Simulation summary

HSE06 hybrid DFT predicts that interstitial H near the interface of SiO2 on Si(111) (0.1 Å into the amorphous SiO2 from interface 1, bonded to 2 Si at charge +1, bonded to 1 Si at charge -1) (remark: one site in one model; a metastable level; this method missed its lab check) has a Fermi energy relative to the Si VBM at which charge states +1 and 0 are equally stable of 0.71 eV, a thermodynamic transition level (+1/0), energy below the conduction band minimum of Si of 0.42 eV, a thermodynamic transition level ε(+1/0) relative to the valence band maximum of amorphous SiO$_{2}$ of 4.21 eV, an E$_{CBM}$(a-SiO$_{2}$) − ε(+1/0) of 3.26 eV, a Fermi energy relative to the Si VBM at which charge states 0 and -1 are equally stable of 0.71 eV and a thermodynamic transition level (0/-1), energy below the conduction band minimum of Si of 0.42 eV.